formula & symmetry & case & theory & remark & result \\
\hline
Cu3AuAg2In4Sn2 & Fmm2 & - & hybrid DFT (HSE06) & - & enthalpy of formation -0.02 eV per atom \\
V$_{3}$Pd$_{5}$ & Cmmm & neutral Pd$_{\mathrm{V}}$ defect (next to 8 Pd and 4 V), 32-atom cell & PBEsol+DMFT & doubtful: the result may owe much to the strain of another method's geometry & long-time d-shell moment in the paramagnet (maximum over sites) 1.538 Bohr magnetons; maximum instantaneous local moment of a d shell 2.409 Bohr magnetons \\
Pd$_{13}$Si$_{2}$ & P$\bar{1}$ & - & hybrid DFT (HSE06) & - & N(E) within ~0.4 eV of E$_{F}$ 0.467 states/eV per atom \\
Pt$_{2}$CuIn$_{4}$(10$\bar{1}$1) surface & R$\bar{3}$m & 11.0 Å film & HSEsol & - & workfunction 4.00 eV \\
CaMgNi$_{2}$In$_{4}$(010) surface & Amm2 & 10.5 Å film & r2SCAN+rVV10 & doubtful: it includes the strain energy of another functional's geometry & surface formation energy 1.24 J m⁻² \\
Sc4Ir2Rh & R-3m & - & DFT (PBEsol) & - & volume 18.1 Å^3/atom \\
Ir$_{2}$Ni(001) surface & Pnma & 3.9 Å film & PBEsol+DMFT & - & long-time d-shell moment in the paramagnet (maximum over sites) 0.551 Bohr magnetons; maximum instantaneous local moment of a d shell 1.082 Bohr magnetons; quasiparticle mass enhancement 1.989 \\
HfTa5W6 & C2/m & neutral W vacancy (14-fold site), 24-atom cell & hybrid DFT (HSE06) & - & N(E) within ~0.4 eV of E$_{F}$ 0.820 states/eV per atom \\
NiAg$_{2}$Zn$_{5}$(100) surface & I4/mmm & 4.0 Å film & DFT (r2SCAN) & - & N(E) within ~0.2 eV of E$_{F}$ 0.384 states/eV per atom \\
La3NPBi & P21/m & (110) surface, 7.7 Å film & DFT (PBEsol) & - & ionisation energy 3.53 eV \\
Mg$_{2}$ZrTiO$_{6}$ & P4mm & In$_{\mathrm{Ti}}$ defect, 1 in 4 & DFT (r2SCAN) & doubtful: the moment doesn't fit the electron count, so bands are partly filled on this k-mesh & total magnetization of the cell 0.778 Bohr magnetons; maximum atom-resolved spin moment 0.582 Bohr magnetons \\
Mn4Fe2GeSi & P-4m2 & neutral Fe-on-Si antisite, 32-atom cell, from the pure elements & optPBE-vdW & doubtful: it includes the strain energy of another functional's geometry & E$_{f}$ 1.94 eV \\
Pt$_{4}$GaSn & P4/mmm & Cd$_{\mathrm{Ga}}$ defect, 1 in 4 & DFT (PBEsol) & - & substitution energy 2.10 eV \\
TaNbCo4Al2 & P4/mmm & - & DFT (PBEsol) & - & mass density 9.163 g cm⁻³; average nearest-neighbour interatomic distance 2.549 Å; average distance from Nb to its 8 nearest neighbors 2.553 Å; average distance from Ta to its 8 nearest neighbors 2.547 Å \\
MgCd$_{2}$Hg$_{4}$Te$_{7}$ & Cm & - & DFT (r2SCAN) & - & lattice constant a 20.16 Å; unit-cell parameter b 4.643 Å; c-axis lattice parameter 11.34 Å \\
Y2FeIrGa4 & Amm2 & (010) surface, 8.4 Å film & PET-OMat-S (machine-learned potential) & not the ground state & surface formation energy 1.32 J m⁻² \\
FrAsSe3 & P21 & - & DFT (PBEsol) & - & volume 33.6 Å^3/atom \\
WTe2 & P-6m2 & - & hybrid DFT (HSE06) & - & theoretical minimum vertical band gap 1.384 eV \\
Ni$_{3}$Sn$_{4}$(10$\bar{1}$1) surface & R$\bar{3}$m & 10.5 Å film & DFT (LDA) & - & N(E) within ~0.2 eV of E$_{F}$ 0.557 states/eV per atom \\
ZrSc$_{3}$N$_{4}$ & Pm$\bar{3}$m & - & LAK & - & N(E) within ~0.4 eV of E$_{F}$ 0.148 states/eV per atom \\
CuAsSe$_{2}$ & Pna2$_{1}$ & - & DFT (PBEsol) & without LO-TO splitting & highest optical phonon frequency at Γ 232 cm⁻¹ \\
Mg$_{3}$BN$_{3}$ & P4/mmm & Pb$_{\mathrm{B}}$ defect, 1 in 8 & DFT (LDA) & doubtful: it includes the strain energy of another functional's geometry & substitution energy 6.75 eV \\
Sr$_{2}$Pd(101) surface & I4/mcm & 7.6 Å film & HSE12s & doubtful: it includes the strain energy of another functional's geometry & surface formation energy 0.45 J m⁻² \\
double perovskite Ca$_{2}$FeReO$_{6}$(010) surface & - & 5.5 Å film & DFT (PBEsol) & - & EA 4.25 eV \\